Computed values

S-doped Σ13 (431)[-111] symmetric tilt GB in fcc Cu, solute coverage 1.02 atoms/nm² by PBEsol (remark: the same calculation in r2SCAN missed its lab check) → segregation energy from its most stable site in bulk Cu (negative if bound) (most stable site) -1.01 eV